Within PBEsol, Mn substituting for Ti in Ti2In5 (P4/mbm) (1 in 8) is found to have a substitution energy of 1.38 eV. A Cd_Ti center in In1 N1 Ti3 (R-3m, No. 166) (1 in every 21 substituted) was studied in r²SCAN, where its substitution energy equals 2.53 eV.